{"formula": "cubic Li2MgIn", "sg": "#225", "xc": "DFT-HSE06", "density of states N(E) averaged over approximately EF ± 0.2 eV [states/eV per atom]": 0.265, "average vF [10⁵ m/s]": 11.36}
{"formula": "rhombohedral ScZrN2", "sg": "#166", "case": "(11-20) slab, film thickness 4.8 Å", "xc": "WC", "density of states N(E) averaged over approximately EF ± 0.2 eV [states/eV per atom]": 0.351}
{"formula": "cubic MgPtNiAl", "sg": "#216", "case": "(1 1 0) slab, film thickness 17.0 Å", "xc": "DFT (LDA)", "calculated band gap [eV]": 0.0}
{"formula": "RbK2Nb3O9", "sg": "P3m1", "xc": "SevenNet-0+D3(BJ) (machine-learned potential)", "V/N [A^3/atom]": 14}
{"formula": "orthorhombic Ti3TaC3", "sg": "#63", "xc": "rev-vdW-DF2", "remark": "doubtful: it includes the strain energy of another functional's geometry", "E_f [eV per atom]": -0.8}
{"formula": "NbWS2Te2", "case": "P_{S} defect (next to 2 Nb and 1 W) in a sheet, 1/12 substitution", "xc": "DFT-r2SCAN", "remark": "doubtful: the cells may differ in a second way, such as a distortion that only some of them made, so their differences needn't come from the stated change", "E_vac − EF [eV]": 5.0}
{"formula": "Ti3AlC", "sg": "Pm-3m", "case": "Ga substituting for Al, 1 in 8", "xc": "DFT-PBEsol", "substitutional energy [eV]": -0.2}
{"formula": "Hf2Zr3C5", "sg": "C2/m", "case": "N substituting for C (next to 4 Hf and 2 Zr), 1 in 15", "xc": "DFT-PBEsol", "density of states N(E) averaged over approximately EF ± 0.4 eV [states/eV per atom]": 0.158}
{"formula": "monoclinic ordered Cd0.8Zn0.2S0.8Se0.2", "sg": "#8", "case": "neutral V_{Cd} defect (site 3 of 4), supercell size: 30 atoms, reference: pure elements", "xc": "MACE-MPA-0+D3(BJ) (machine-learned potential)", "formation enthalpy [eV]": 3.1}
{"formula": "Sc2Al3Ge2", "case": "(100) film, about 10 Å thick (on the ordered crystal's own axes), with Mg for the outermost Al", "xc": "mBEEF", "density of states N(E) averaged over approximately EF ± 0.2 eV [states/eV per atom]": 0.361}
{"formula": "Fr2MgF4", "sg": "I4/mmm", "xc": "PET-MAD-S 1.6 (machine-learned potential)", "E_f [eV per atom]": -3.3}
{"formula": "SnSi5C2Ge4", "sg": "P1", "case": "neutral Ge vacancy (site 2 of 4), 24-atom cell", "xc": "DFT-HSE06", "density of states N(E) averaged over approximately EF ± 0.4 eV [states/eV per atom]": 0.158}
{"formula": "Ti4NiAl7", "sg": "Immm", "xc": "DFT-r2SCAN", "density of states N(E) averaged over approximately EF ± 0.4 eV [states/eV per atom]": 0.510}
{"formula": "orthorhombic Pb2CdSeTe2", "sg": "#44", "case": "(0 1 0) slab, film thickness 12.4 Å", "xc": "DFT-PBEsol", "VBM depth below vacuum [eV]": 4.3}
{"formula": "tetragonal CdHg2S3", "sg": "#119", "case": "neutral V_{Cd} defect, simulation box of 30 atoms", "xc": "DFT-HSE06", "remark": "doubtful", "total spin magnetic moment of the cell [μB]": 0.250, "highest spin magnetic moment among all atomic sites [μB]": 0.039}
{"formula": "Ti5Si3", "sg": "P63/mcm", "case": "Pb substituting for Ti (8-fold site), 1 in 30", "xc": "DFT-PBEsol", "substitutional energy [eV]": 4.2}